## quartz (SiO2) (P3_221, #154), C–Ge defect pair (C(Si)–Ge(Si)), charge -1, spin 1/2, about C1 symmetry, nucleus: O with 1 Si at 1.58 Å and 1 Ge at 1.80 Å, 1.8 Å from the atom with the most spin
DFT-HSE06 results
remark: this charge is never the stable one
a_iso(¹⁷O): -65.9 MHz
¹⁷O dipolar hyperfine coupling T (A∥ = a_iso + 2T): -4.05 MHz
¹⁷O NQCC: -6.40 MHz
η_Q: 0.23
spin-up minus spin-down electron count in the atom's Voronoi cell: 0.028 electrons
s-projected spin magnetization within the atom's PAW sphere: 0.007 electrons

## alpha-Al2O3 (R-3c, #167), C–vacancy defect pair (C(Al)–V(Al)), charge +3, spin 5/2, about C1 symmetry, nucleus: O with 3 Al at 1.86 to 1.94 Å, 4.12 Å from the atom with the most spin, mean of 2 alike
r2SCAN on HSE06 geometries results
remark: in a test radical the isotropic part was over 25% off the all-electron value
a_iso(¹⁷O): -17.3 MHz
¹⁷O dipolar hyperfine coupling T (A∥ = a_iso + 2T): -21.5 MHz

## monoclinic HfO2 (P2_1/c, #14), substitutional Ti on the Hf site (Ti(Hf)), charge +1, spin 1/2, about C1 symmetry, nucleus: O with 1 Ti at 1.88 Å and 2 Hf at 2.16 to 2.21 Å, 2.6 Å from the atom with the most spin
DFT-HSE06 results
a_iso(¹⁷O): -14.1 MHz
¹⁷O dipolar hyperfine coupling T (A∥ = a_iso + 2T): -14.0 MHz
¹⁷O NQCC: -2.03 MHz
η_Q: 0.79
spin-up minus spin-down electron count in the atom's Voronoi cell: 0.083 electrons
s-projected spin magnetization within the atom's PAW sphere: 0.002 electrons

## baddeleyite (ZrO2), H–H defect pair (H(i)–H(i)), charge -1, spin 1/2, about C1 symmetry, nucleus: O with 4 Zr at 2.15 to 2.28 Å, 2.16 Å from the atom with the most spin
DD-PBE0 on HSE06 geometries results
remark: this charge is never the stable one
a_iso(¹⁷O): 1.00 MHz
¹⁷O dipolar hyperfine coupling T (A∥ = a_iso + 2T): -6.24 MHz
¹⁷O NQCC: 0.36 MHz
spin-up minus spin-down electron count in the atom's Voronoi cell: 0.070 electrons

## ordered Hf0.5Zr0.5O2 (Pc, #7), substitutional Ga on the Hf site (Ga(Hf)), polar orthorhombic phase, Hf and Zr in alternate (001) planes, charge +1, spin 1, about C1 symmetry, nucleus: O with 1 Hf at 2.02 Å, 1 Zr at 2.12 Å and 1 O at 2.26 Å, 2.86 Å from the atom with the most spin
DD-PBE0 on HSE06 geometries results
remark: a lower, rearranged state exists
a_iso(¹⁷O): -19.6 MHz
¹⁷O dipolar hyperfine coupling T (A∥ = a_iso + 2T): -45.9 MHz
¹⁷O NQCC: -9.87 MHz
spin-up minus spin-down electron count in the atom's Voronoi cell: 0.578 electrons

## MgO, magnesium divacancy (V(Mg)–V(Mg)), charge -2, spin 1, about D2h symmetry, nucleus: O with 6 Mg at 2.09 to 2.16 Å, 2.68 Å from the atom with the most spin, mean of 2 alike
PBEsol on HSE06 geometries results
a_iso(¹⁷O): -5.95 MHz
¹⁷O dipolar hyperfine coupling T (A∥ = a_iso + 2T): -10.1 MHz
¹⁷O NQCC: -2.12 MHz
spin-up minus spin-down electron count in the atom's Voronoi cell: 0.128 electrons

## ZnGaInO4 (P2/m, #10), Si–Zn defect pair (Si(Ga)–Zn(Ga)), Ga and Zn ordered in rows, charge +1, spin 1/2, about C1 symmetry, nucleus: O with 2 Ga at 1.91 to 2.14 Å and 2 Zn at 1.98 to 2.01 Å, 2.64 Å from the atom with the most spin
PBEsol on HSE06 geometries results
a_iso(¹⁷O): -4.06 MHz
¹⁷O dipolar hyperfine coupling T (A∥ = a_iso + 2T): -9.84 MHz
¹⁷O NQCC: -2.21 MHz
spin-up minus spin-down electron count in the atom's Voronoi cell: 0.059 electrons

## bixbyite In2O3 (Ia-3), N on O's site next to Si on In's site, charge +1, spin 1/2, on the In site with 6 O at a mean 2.19 Å, about C1 symmetry, nucleus: O with 4 In at 2.16 to 2.18 Å, 2.77 Å from the atom with the most spin
PBEsol on HSE06 geometries results
remark: this charge is never the stable one
a_iso(¹⁷O): -6.47 MHz
¹⁷O dipolar hyperfine coupling T (A∥ = a_iso + 2T): -6.36 MHz
¹⁷O NQCC: 0.78 MHz
spin-up minus spin-down electron count in the atom's Voronoi cell: 0.037 electrons

## ZnO, substitutional Pt on the Zn site (Pt(Zn)), charge +1, spin 1/2, about Cs symmetry, nucleus: O with 4 Zn at 1.97 to 1.98 Å, 5.2 Å from the atom with the most spin, mean of 2 alike
DD-PBE0 on HSE06 geometries results
remark: rough, as it's sensitive to the k-mesh
a_iso(¹⁷O): -3.97 MHz
¹⁷O dipolar hyperfine coupling T (A∥ = a_iso + 2T): -1.17 MHz

## rutile GeO2, Ge monovacancy (V(Ge)), charge 0, spin 1, about Cs symmetry, nucleus: O with 3 Ge at 1.85 to 1.94 Å, 3.7 Å from the atom with the most spin, mean of 2 alike
r2SCAN on HSE06 geometries results
remark: a lower, rearranged state exists; the state is in doubt; the ground state is unsure; in a test radical the isotropic part was over 25% off the all-electron value
a_iso(¹⁷O): -2.57 MHz
¹⁷O dipolar hyperfine coupling T (A∥ = a_iso + 2T): -1.51 MHz